DFT results

According to rev-vdW-DF2, one substitutional Ge at a first-layer Ti site on Si/Ti-terminated TiSi2(131) (C54 structure) (shortest axis a, longest axis c) (remark: this method missed its lab check on pure metals) has a substitution energy (Ge taken from solid Ge, Ti returned to solid Ti) of 1.14 eV and a segregation energy (from the like site 4.6 Å deep, negative if this site is favored) of -2.79 eV.
At the r2SCAN+rVV10 on rescaled rev-vdW-DF2 geometries level, a single Ni-for-Mo substitution 1.2 Å deep in the Si-terminated (10-11) slab of hexagonal MoSi2 (remark: the same calculation in rev-vdW-DF2 missed its lab check on pure metals) shows a substitution energy (Ni taken from ferromagnetic solid Ni, Mo returned to solid Mo) of 0.95 eV and a segregation energy (from the like site 4.6 Å deep, negative if this site is favored) of -0.89 eV.